DFT results

According to DFT-r2SCAN, Na₂AgZrO₄ (C2/m) has a volume per atom of 12.6 Å3/atom.